With r2SCAN+rVV10, we obtain for an unsupported (101) nanosheet comprising 5 cationic layers of t-HfO2 (P42/nmc) ((a, b, c) = (3.6, 3.6, 5.2) Å for indexing, 2:1 F-for-O exchange on both faces, 4 O replaced per face per 45 Å² cell) (remark: not checked against measurements) an energy of the parent bulk crystal relative to the bulk monoclinic (P21/c) phase of 127.8 meV per cation.
Calculations on an unsupported (001) nanosheet comprising 6 cationic layers of t-ZrO2 (P42/nmc) ((a, b, c) = (3.6, 3.6, 5.2) Å for indexing, 2:1 Cl-for-O exchange on both faces, 1 O replaced per face per 26 Å² cell) with PBEsol on r2SCAN+rVV10 geometries (remark: not checked against measurements) yield an energy of the parent bulk crystal relative to the bulk monoclinic (P21/c) phase of 78.7 meV per cation.
With r2SCAN+rVV10, we obtain for a free-standing (011) film of 8 cation layers cut from polar orthorhombic (Pca21) Hf0.5Zr0.5O2 (polar axis c, Hf and Zr in alternate planes, 1×2 cell, with 1 × (F⁻ added on the positive face and O replaced by F on the negative face) per 75 Å² cell) (remark: not checked against measurements) an energy of the parent bulk crystal relative to the bulk monoclinic (P21/c) phase of 38.7 meV per cation and a ΔE_vac (P+ surface minus P− surface) of -0.22 eV.